Computed values

We ran RPBE//r2SCAN+rVV10 on the etch step (*O)2SiF2 + HF(g) + HF(g) → (*O)SiF3 + *OH + HF(g) (HF breaking the Si-O back bond, with a second HF as the proton's relay; once the site has reacted with 1 HF) on low-cristobalite SiO2(101) with 4.9 NH2 per square nanometre (periodic slab with a lateral area of 1.63 nm²) (remark: not checked against measurements; a better way to the gas may need less; the surface is metastable, as it has a lower form) and found that its desorption energy of the gas-phase product is 0.10 eV.